DFT results

Pd₂Pt₅Ga (Pbam) | r²SCAN | DOS at EF 1.01 per eV per atom
CaPdPtSi₂ (I4̄m2) | r²SCAN | DOS at EF 0.49 per eV per atom